Computed values

Task: estimate the r2SCAN+rVV10 result for the band of the bend of OH bonded to Si (mixed with the Si-O stretch of OH bonded to Si; the 3rd highest in wavenumber of 3 such; 2 modes per cell) at the reacting site before the step Sn-O-H* + HfCl4 → Sn-O-HfCl3* + HCl (earlier: SnCl4 binds at O-H and loses Cl as HCl, then H2O replaces the grafted group's Cl with OH, releasing HCl (three times)) on α-cristobalite SiO2(101) surface with 4.9 single silanol groups per nm² (lateral cell size 1.6 nm²) (remark: such values missed their lab check in r2SCAN+rVV10).
Answer: harmonic wavenumber (intensity-weighted mean) 881 cm-1

Task: estimate the HSE06 on r2SCAN geometries result for an O atom (neighbours In at 2.05 Å (which has 5 O), Zn at 2.07 Å (5 O), In at 2.07 Å (6 O), Zn at 2.31 Å (4 O); 2.65 Å from the defect) at interstitial H (charge -1; as H on metal; nearest metals Zn at 1.7 Å, Zn at 1.8 Å, In at 2.9 Å, Zn at 3.0 Å and Zn at 3.2 Å) in a-In-Zn-O (cation ratio In:Zn = 1:2) (remark: such values missed their lab check; a learned potential made the glass; usually not the lowest form at this charge).
Answer: quadrupole coupling C_Q of ¹⁷O -2.68 MHz and field-gradient asymmetry η 0.63